First-principles data

- InGaZnO4 (IGZO) (space group No. 10), point defect P_O, Ga and Zn ordered in rows, charge 0, spin 1/2, on the O site with 2 Ga and 2 Zn at a mean 2.03 Å, about Cs symmetry, nucleus: O with 1 Ga at 1.90 Å and 3 In at 2.18 to 2.24 Å, 3.09 Å from the atom with the most spin, mean of 2 alike: DD-PBE0 on HSE06 geometries (remark: this charge is never the stable one) isotropic ¹⁷O HFCC -12.1 MHz, ¹⁷O dipolar hyperfine coupling T (A∥ = a_iso + 2T) -3.57 MHz, quadrupolar coupling constant χ of oxygen-17 -1.67 MHz, site spin magnetisation (Voronoi-cell integration) 0.023 electrons